[r2SCAN meta-GGA] Y₃CuO (space group Cmcm): elongation of the Wulff shape = 1.03, flatness of the Wulff construction = 1.01, percentage of total facet area from the dominant form in the equilibrium morphology = 21 %, weighted surface energy of the Wulff shape = 1.149 J m⁻², formation energy of a 5 nm nanoparticle = -1.166 eV/atom, Wulff shape sphericity Ψ = 0.97
[r2SCAN+rVV10] beta-SiB₃: elongation of the Wulff shape = 1.091, flatness of the Wulff construction = 1.01, percentage of total facet area from the dominant form in the equilibrium morphology = 23 %, weighted surface energy of the Wulff shape = 2.39 J m⁻², formation energy of a 5 nm nanoparticle = 0.148 eV/atom, Wulff shape sphericity Ψ = 0.95
[r2SCAN+rVV10] MgRh₆SiP₃ (space group P6̄m2): elongation of the Wulff shape = 1, flatness of the Wulff construction = 1.149, percentage of total facet area from the dominant form in the equilibrium morphology = 45 %, weighted surface energy of the Wulff shape = 1.91 J m⁻², formation energy of a 5 nm nanoparticle = -0.650 eV/atom, Wulff shape sphericity Ψ = 0.96
[r2SCAN meta-GGA] La3BiTe2 (space group Cmmm): elongation of the Wulff shape = 1.02, flatness of the Wulff construction = 1.04, weighted surface energy of the Wulff shape = 0.47 J m⁻², formation energy of a 5 nm nanoparticle = -1.524 eV/atom, Wulff shape sphericity Ψ = 0.81
[r2SCAN meta-GGA] Sc3Hf2Si4 (space group P41212): elongation of the Wulff shape = 1.01, flatness of the Wulff construction = 1, percentage of total facet area from the dominant form in the equilibrium morphology = 25 %, weighted surface energy of the Wulff shape = 1.70 J m⁻², formation energy of a 5 nm nanoparticle = -0.582 eV/atom, Wulff shape sphericity Ψ = 0.96
[r2SCAN meta-GGA] Hf3NiN (space group Cmcm): elongation of the Wulff shape = 1.07, flatness of the Wulff construction = 1.01, percentage of total facet area from the dominant form in the equilibrium morphology = 35 %, weighted surface energy of the Wulff shape = 2.274 J m⁻², formation energy of a 5 nm nanoparticle = -0.801 eV/atom, Wulff shape sphericity Ψ = 0.94
[r2SCAN+rVV10] Y₃Bi₂Te (space group Immm): elongation of the Wulff shape = 1.01, flatness of the Wulff construction = 1.005, percentage of total facet area from the dominant form in the equilibrium morphology = 65 %, weighted surface energy of the Wulff shape = 0.66 J m⁻², formation energy of a 5 nm nanoparticle = -1.122 eV/atom, Wulff shape sphericity Ψ = 0.81
[r2SCAN meta-GGA] HfTa₃C₂ (space group P3̄m1): elongation of the Wulff shape = 1, flatness of the Wulff construction = 1.029, percentage of total facet area from the dominant form in the equilibrium morphology = 72 %, weighted surface energy of the Wulff shape = 2.60 J m⁻², formation energy of a 5 nm nanoparticle = -0.374 eV/atom, Wulff shape sphericity Ψ = 0.88
[r2SCAN+rVV10] Ba₁₀Bi₄O₃ (space group I4/mmm): elongation of the Wulff shape = 1, flatness of the Wulff construction = 1.11, percentage of total facet area from the dominant form in the equilibrium morphology = 27 %, weighted surface energy of the Wulff shape = 0.509 J m⁻², formation energy of a 5 nm nanoparticle = -1.598 eV/atom, Wulff shape sphericity Ψ = 0.93
[r2SCAN meta-GGA] GeSi₃O₈ (space group P3₂21) (remark: with most of the surface rearranged): elongation of the Wulff shape = 1.14, flatness of the Wulff construction = 1, percentage of total facet area from the dominant form in the equilibrium morphology = 52 %, weighted surface energy of the Wulff shape = 1.49 J m⁻², formation energy of a 5 nm nanoparticle = -2.541 eV/atom, Wulff shape sphericity Ψ = 0.91
[r2SCAN meta-GGA] HfNbC (space group Pmn2₁): elongation of the Wulff shape = 1.08, flatness of the Wulff construction = 1.063, percentage of total facet area from the dominant form in the equilibrium morphology = 29 %, weighted surface energy of the Wulff shape = 2.61 J m⁻², formation energy of a 5 nm nanoparticle = -0.320 eV/atom, Wulff shape sphericity Ψ = 0.95
[r2SCAN meta-GGA] NdMnO4 (space group I41/amd): elongation of the Wulff shape = 2.14, flatness of the Wulff construction = 1, percentage of total facet area from the dominant form in the equilibrium morphology = 73 %, weighted surface energy of the Wulff shape = 0.72 J m⁻², formation energy of a 5 nm nanoparticle = -2.501 eV/atom, Wulff shape sphericity Ψ = 0.806
[r2SCAN meta-GGA] rutile GeO2 (space group P42/mnm): elongation of the Wulff shape = 1.6, flatness of the Wulff construction = 1, percentage of total facet area from the dominant form in the equilibrium morphology = 27 %, weighted surface energy of the Wulff shape = 1.40 J m⁻², formation energy of a 5 nm nanoparticle = -1.713 eV/atom, Wulff shape sphericity Ψ = 0.93
[r2SCAN+rVV10] Cu6AuGe (space group P-6m2): elongation of the Wulff shape = 1.1, flatness of the Wulff construction = 1, percentage of total facet area from the dominant form in the equilibrium morphology = 42 %, weighted surface energy of the Wulff shape = 1.53 J m⁻², formation energy of a 5 nm nanoparticle = 0.138 eV/atom, Wulff shape sphericity Ψ = 0.95
[r2SCAN meta-GGA] Hf₂Zr₈MnSb₅ (space group I422): elongation of the Wulff shape = 1.01, flatness of the Wulff construction = 1, percentage of total facet area from the dominant form in the equilibrium morphology = 19 %, weighted surface energy of the Wulff shape = 1.51 J m⁻², formation energy of a 5 nm nanoparticle = -0.427 eV/atom, Wulff shape sphericity Ψ = 0.97
[r2SCAN+rVV10] YRu₃B₂ (space group P6/mmm): elongation of the Wulff shape = 1.02, flatness of the Wulff construction = 1, percentage of total facet area from the dominant form in the equilibrium morphology = 25 %, weighted surface energy of the Wulff shape = 2.64 J m⁻², formation energy of a 5 nm nanoparticle = -0.239 eV/atom, Wulff shape sphericity Ψ = 0.98
[r2SCAN meta-GGA] CaFe2O4-type BaGd₂O₄: elongation of the Wulff shape = 1.1, flatness of the Wulff construction = 1.09, percentage of total facet area from the dominant form in the equilibrium morphology = 23 %, weighted surface energy of the Wulff shape = 1.01 J m⁻², formation energy of a 5 nm nanoparticle = -3.348 eV/atom, Wulff shape sphericity Ψ = 0.933
[r2SCAN meta-GGA] Sc₅Zr₄N₁₀ (space group C2/m): elongation of the Wulff shape = 1, flatness of the Wulff construction = 1.03, percentage of total facet area from the dominant form in the equilibrium morphology = 34 %, weighted surface energy of the Wulff shape = 1.34 J m⁻², formation energy of a 5 nm nanoparticle = -1.845 eV/atom, Wulff shape sphericity Ψ = 0.81
[r2SCAN meta-GGA] perovskite CaMoO₃: elongation of the Wulff shape = 1, flatness of the Wulff construction = 1.05, percentage of total facet area from the dominant form in the equilibrium morphology = 23 %, weighted surface energy of the Wulff shape = 1.40 J m⁻², formation energy of a 5 nm nanoparticle = -2.484 eV/atom, Wulff shape sphericity Ψ = 0.96
[r2SCAN meta-GGA] Y₂GaGe (space group P2₁/m): elongation of the Wulff shape = 1.11, flatness of the Wulff construction = 1.11, weighted surface energy of the Wulff shape = 1.08 J m⁻², formation energy of a 5 nm nanoparticle = -0.696 eV/atom, Wulff shape sphericity Ψ = 0.87
[r2SCAN meta-GGA] Ba6Tb2Al4O15 (space group P2/c): elongation of the Wulff shape = 1.08, flatness of the Wulff construction = 1.087, percentage of total facet area from the dominant form in the equilibrium morphology = 20 %, weighted surface energy of the Wulff shape = 1.13 J m⁻², formation energy of a 5 nm nanoparticle = -3.180 eV/atom, Wulff shape sphericity Ψ = 0.93
[r2SCAN meta-GGA] Gd₂SbO₂ (space group I4/mmm): elongation of the Wulff shape = 1.13, flatness of the Wulff construction = 1, percentage of total facet area from the dominant form in the equilibrium morphology = 57 %, weighted surface energy of the Wulff shape = 0.796 J m⁻², formation energy of a 5 nm nanoparticle = -2.761 eV/atom, Wulff shape sphericity Ψ = 0.90
[r2SCAN meta-GGA] Co₂RuPb₃ (space group Pmma): elongation of the Wulff shape = 1.04, flatness of the Wulff construction = 1.21, percentage of total facet area from the dominant form in the equilibrium morphology = 36 %, weighted surface energy of the Wulff shape = 0.696 J m⁻², formation energy of a 5 nm nanoparticle = 0.458 eV/atom, Wulff shape sphericity Ψ = 0.94
[r2SCAN meta-GGA] Y6CoBi2 (space group P-62m): elongation of the Wulff shape = 1.18, flatness of the Wulff construction = 1, percentage of total facet area from the dominant form in the equilibrium morphology = 36 %, weighted surface energy of the Wulff shape = 0.93 J m⁻², formation energy of a 5 nm nanoparticle = -0.341 eV/atom, Wulff shape sphericity Ψ = 0.96
[r2SCAN meta-GGA] Ta₃C (space group Cmmm): elongation of the Wulff shape = 1.06, flatness of the Wulff construction = 1.03, percentage of total facet area from the dominant form in the equilibrium morphology = 20 %, weighted surface energy of the Wulff shape = 2.946 J m⁻², formation energy of a 5 nm nanoparticle = -0.014 eV/atom, Wulff shape sphericity Ψ = 0.94
[r2SCAN+rVV10] MgZnTe2 (space group P-4m2): elongation of the Wulff shape = 1, flatness of the Wulff construction = 1.04, percentage of total facet area from the dominant form in the equilibrium morphology = 61 %, weighted surface energy of the Wulff shape = 0.44 J m⁻², formation energy of a 5 nm nanoparticle = -0.649 eV/atom, Wulff shape sphericity Ψ = 0.92
[r2SCAN meta-GGA] Ga₂V₃O₈ (space group Cmce): elongation of the Wulff shape = 1.18, flatness of the Wulff construction = 1.18, percentage of total facet area from the dominant form in the equilibrium morphology = 29 %, weighted surface energy of the Wulff shape = 1.18 J m⁻², formation energy of a 5 nm nanoparticle = -2.308 eV/atom, Wulff shape sphericity Ψ = 0.92
[r2SCAN meta-GGA] Mg₅CdO₆ (space group C2/m): elongation of the Wulff shape = 1, flatness of the Wulff construction = 1, percentage of total facet area from the dominant form in the equilibrium morphology = 67 %, weighted surface energy of the Wulff shape = 0.96 J m⁻², formation energy of a 5 nm nanoparticle = -2.564 eV/atom, Wulff shape sphericity Ψ = 0.806
[r2SCAN+rVV10] chalcopyrite ZnSnSb₂: elongation of the Wulff shape = 1.01, flatness of the Wulff construction = 1, percentage of total facet area from the dominant form in the equilibrium morphology = 42 %, weighted surface energy of the Wulff shape = 0.68 J m⁻², formation energy of a 5 nm nanoparticle = 0.079 eV/atom, Wulff shape sphericity Ψ = 0.97
[r2SCAN+rVV10] Cu₁₅Te₈ (space group P3m1) (remark: with most of the surface rearranged): elongation of the Wulff shape = 1, flatness of the Wulff construction = 1.63, percentage of total facet area from the dominant form in the equilibrium morphology = 46 %, weighted surface energy of the Wulff shape = 0.369 J m⁻², formation energy of a 5 nm nanoparticle = 0.010 eV/atom, Wulff shape sphericity Ψ = 0.85
[r2SCAN+rVV10] Zr₂InN (space group P6₃/mmc): elongation of the Wulff shape = 1.23, flatness of the Wulff construction = 1, percentage of total facet area from the dominant form in the equilibrium morphology = 46 %, weighted surface energy of the Wulff shape = 1.86 J m⁻², formation energy of a 5 nm nanoparticle = -1.013 eV/atom, Wulff shape sphericity Ψ = 0.94
[r2SCAN+rVV10] TaSe₃ (space group P2₁/m): elongation of the Wulff shape = 2.76, flatness of the Wulff construction = 1.662, percentage of total facet area from the dominant form in the equilibrium morphology = 36 %, weighted surface energy of the Wulff shape = 0.34 J m⁻², formation energy of a 5 nm nanoparticle = -0.687 eV/atom, Wulff shape sphericity Ψ = 0.74